Calculated properties

Crystal, Space group, Functional, Result
Cu3Ga3Te4Se2, Cc, r2SCAN+rVV10, mean energy of the filled tellurium 5s states measured from the valence band edge -11.85 eV; electron occupation of the 5p subshell per tellurium atom 4.4; mean energy of the filled tellurium 5p states measured from the valence band edge -3.41 eV; electron occupation of the 4p subshell per selenium atom 4.6; mean energy of the filled selenium 4p states measured from the valence band edge -4.07 eV
Li4PdPuO6, C2, r2SCAN+U, E_hull 60 meV/atom; crystal density 6.42 g/cm³